Simulation summary

MnAu5 in Cmmm, #65, in the MnPd5 lattice | PET-OMat-S (machine-learned potential) (remark: without LO-TO splitting) | highest optical phonon frequency at Γ: 227 cm⁻¹
MgSc3O in Pm-3m, #221 | TM | ΔHf: -1.29 eV/atom
V2Ir3Ga in P4/mmm, #123 | PBEsol+DMFT | maximum long-time d-shell magnetic moment in the paramagnetic phase: 0.313 Bohr magnetons | maximum instantaneous local moment of a d shell: 1.861 Bohr magnetons | quasiparticle mass enhancement factor m*/mb: 1.255
LiZrBi in P4/nmm, #129 | MACE-MPA-0 (machine-learned potential) (remark: without LO-TO splitting) | highest optical phonon frequency at Γ: 268 cm⁻¹
AlP in P42/mnm, #136, [001] axis strained uniaxially by -3% | LDA | theoretical band-gap energy: 1.58 eV; vs measured: unstrained AlP (F-43m): band gap = 2.45 eV (300 K)
SrPd2In in P63/mmc, #194 | HSE06 | bulk elastic modulus: 50 GPa
LiNbIrGa in F-43m | r2SCAN | ΔHf: -0.70 eV/atom
HfSe in P63/mmc, #194 | LDA | electronic density of states near the Fermi level (within about 0.2 eV): 0.271 states/eV per atom | Fermi velocity averaged over the Fermi surface: 5.052 10⁵ m/s | ΔE (vs. P-6m2 phase): 88.91 meV/atom